| Formula | System | Method | Result |
|---|---|---|---|
| polar orthorhombic (Pca21) HfO2 with Ba on 3.12% of the cation sites and compensating vacancies on 1.56% of the O sites | (111) film at -2% biaxial strain, one quasi-random Hf31BaO63 cell | r²SCAN+rVV10 | mean Bader net atomic charge on barium 1.52 e; mean Bader net atomic charge on hafnium 2.72 e; mean Bader net atomic charge on oxygen -1.36 e |
| Ba-doped antipolar orthorhombic Pbca ZrO2 with 3.12% Ba on the cation sites and 1.56% charge-compensating O vacancies on the O sites | clamped to the polar phase's (001) plane at +1% biaxial strain, in its own lowest orientation, one quasi-random Zr31BaO63 cell | r²SCAN+rVV10 | mean Bader net atomic charge on barium 1.54 e; mean Bader net atomic charge on zirconium 2.68 e; mean Bader net atomic charge on oxygen -1.34 e |